First-principles data

At the rVV10 level, triclinic PtSe₂Br₆ [P1̄] shows an enthalpy of formation of -0.43 eV atom⁻¹.